{"compound": "gas-phase reaction YH3 + NH3 → YH2(NH2) + H2", "method": "ωB97M(2)//PBE0-D3(BJ)", "remark": "not checked against measurements; the reactants first form a complex; the barrier from the reactants' complex may be much higher", "enthalpy of activation at 298 K (one step, relative to separated reactants) [kJ/mol]": -75.2}
{"compound": "InGaZnO₄ (amorphous, quench rate = 270 K/ps)", "system": "O atom (bonded to 1 In and 3 Zn; 3.93 Å from the defect) at interstitial H (charge -1; as a hydroxyl; nearest metals Ga at 2.3 Å, Ga at 2.3 Å, Zn at 2.4 Å, Zn at 2.5 Å and In at 3.2 Å)", "method": "r2SCAN", "remark": "such values missed their lab check; a learned potential made the glass; metals trap two of the electrons, and in HSE06 such forms are almost never as stable as charge +1; includes a lasting rearrangement of the glass", "¹⁷O NMR quadrupolar coupling parameter C_Q [MHz]": 2.64, "quadrupolar asymmetry parameter ηQ": 0.47}
{"compound": "amorphous ternary oxide containing gallium and zinc in a mole ratio of 5 to 1", "system": "Ga atom (bonded to 4 O; to 5 O without the defect; 2.30 Å from the defect) at interstitial H (charge +1; as a hydroxyl; nearest metals Ga at 2.3 Å, Ga at 2.4 Å, Ga at 2.5 Å, Ga at 2.5 Å and Ga at 3.1 Å)", "method": "LAK on r2SCAN geometries", "remark": "such values missed their lab check; a learned potential made the glass", "NQCC C_Q for Ga-71 [MHz]": -20.3}
{"compound": "gas-phase ion-pair formation e⁻ + InMe(PH3) → In(PH3)⁺ + CH3⁻ + e⁻", "method": "ωB97M-V//ωB97X-D3(BJ)", "remark": "not checked against measurements", "thermochemical threshold at 0 K [eV]": 7.44}